{"formula": "monoclinic Sc5Ga3", "sg": "C2/m, monoclinic", "xc": "r2SCAN meta-GGA", "a [angstrom]": 8.051, "unit cell dimension b [angstrom]": 13.94, "lattice parameter c [angstrom]": 5.956}
{"formula": "orthorhombic CsRbInBr5", "sg": "Pmmm, orthorhombic", "xc": "r2SCAN meta-GGA", "electron effective mass m* [m_e]": 0.51}
{"formula": "SrPt3Si2", "sg": "P6/mmm", "xc": "GGA-PBEsol", "stiffness matrix element C33 [GPa]": 326.7, "stiffness matrix element C44 [GPa]": 62.49, "Poisson's ratio (Voigt–Reuss–Hill average)": 0.342}
{"formula": "orthorhombic Sr5Ag2In", "sg": "Fmmm, orthorhombic", "case": "barium dopant on a strontium site (Ba_Sr) (9-fold site), site fraction 1/20", "xc": "r2SCAN+SOC", "remark": "doubtful: it includes the strain energy of another functional's geometry", "substitutional energy [eV]": 0.1}
{"formula": "cubic IrRhCuSi", "sg": "F-43m, cubic", "case": "neutral iridium-site vacancy (V_Ir), simulation box of 32 atoms", "xc": "GGA-PBEsol", "D(E) averaged from about 0.4 eV below to about 0.4 eV above E_F [states/eV per atom]": 0.457}
{"formula": "Ti3WIr2", "case": "(110) film, about 9 Å thick ({110} on the underlying cubic axes), with Rh for the outermost Ir", "xc": "HSE06 hybrid DFT", "workfunction [eV]": 4.5}
{"formula": "TiCl2", "case": "vanadium dopant on a titanium site in a sheet, site fraction 1/12", "xc": "r2SCAN meta-GGA", "electron affinity χ [eV]": 3.8}
{"formula": "Yb3Co", "sg": "Pnma", "case": "(100) surface, 10.7 Å film", "xc": "GGA-PBEsol", "D(E) averaged from about 0.2 eV below to about 0.2 eV above E_F [states/eV per atom]": 7.655}